Calculated properties

With PBEsol on rescaled r²SCAN geometries, we obtain for vacancy-trapped iodine in Mo (Im3̄m, #229) (equilibrium vacancies, 1 bar I2, compound formation excluded) (remark: not checked against measurements) a log10 of the solubility in I atoms per host atom (100 °C) of -42.4, a log10 of the solubility in I atoms per host atom (400 °C) of -25.7 and a log10 of the solubility in I atoms per host atom (800 °C) of -17.8.
With PBEsol on rescaled r²SCAN geometries, we obtain for the iodine interstitial in NiAl (Pm3̄m, #221) (I kicks out one Al and occupies its site, HI and H₂ partial pressures of 1 bar each, neglecting compound formation) (remark: not checked against measurements; the lowest interstitial has a host atom off its site, which may take a high barrier to reach; the small cell strains the interstitial, raising its energy) a log10 of the solubility in I atoms per host atom (100 °C) of -124.9, a log10 of the solubility in I atoms per host atom (400 °C) of -70.8 and a log10 of the solubility in I atoms per host atom (800 °C) of -45.7.